Calculated properties

- BaZn(BO3)F (P-6), (11-20) surface, ending in O over BaZnBF, from the bulk band edges: r²SCAN ionization potential 6.65 eV
- Li2SnF6 (P42/mnm), (101) surface, ending in F over Li, from the bulk band edges: r²SCAN conduction band minimum below the vacuum level 3.42 eV
- SrSnS3 (#62), neutral V(S), S-rich chemical potential, lattice site 4c, frac. coords. [0.35, 0.25, 0.5]: r²SCAN formation energy of the unrelaxed defect 2.60 eV, net magnetic moment change Δμ 0.0 μB
- WRh3 (#194), (0001) surface plane, top layer WRh3, then WRh3: r²SCAN mean of the two principal surface stresses (tension positive) 3.7 N/m
- Mg2NiIr5B2 (#127), (310) surface plane, top layer a half layer of Ir, then Ir and Mg: r²SCAN vacuum work function 4.51 eV
- SrY2Si3O10 (#2), N(O), Wyckoff site 2i, x = 0.24, y = 0.89, z = 0.49: DD-RSH-CAM (3+/2+) defect level above the top of the valence band 0.93 eV, (3+/2+) defect level below the bottom of the conduction band 7.92 eV, (2+/+) defect level above the top of the valence band 2.35 eV, (2+/+) defect level below the bottom of the conduction band 6.51 eV, (+/0) defect level above the top of the valence band 3.00 eV, (+/0) defect level below the bottom of the conduction band 5.85 eV
- ZrRhBi (#216), (111) surface plane, top layer Bi, then Rh, from the bulk band edges: HSE ionization potential 4.69 eV
- U2SbN2 (#139), (101) surface plane, top layer a half layer of Sb, then N: r²SCAN vacuum work function 4.28 eV